DFT results

[HISS] a Ga dangling bond (backed by three N) near the interface of Al2O3 on Al0.25Ga0.75N(0001), 0.9 Å into the Al0.25Ga0.75N from interface 1, the Ga face, (0001), of Al0.25Ga0.75N against Al2O3, total charge 0, reaction: Ga-H + NH3 → Ga-NH2 + H2 (remark: one path at one site in one model; an end point may not be fully relaxed; not checked against measurements): transition-state energy E_TS referenced to the isolated neutral passivated dangling bond and NH3(g) = 2.05 eV, final-state energy E_FS measured from the neutral passivated site and gas-phase NH3 at infinite separation = 1.35 eV
[HISS] Si3≡Si• dangling bond near the Al2O3/Si(001) interface, 0.9 Å into the Si from interface 1, the upper (001) face of Si against Al2O3, total charge 0, reaction: Si-H + NH3 → Si-NH2 + H2 (remark: one path at one site in one model; an end point may not be fully relaxed; more than one step, with one saddle converged; not checked against measurements): transition-state energy E_TS referenced to the isolated neutral passivated dangling bond and NH3(g) = 1.91 eV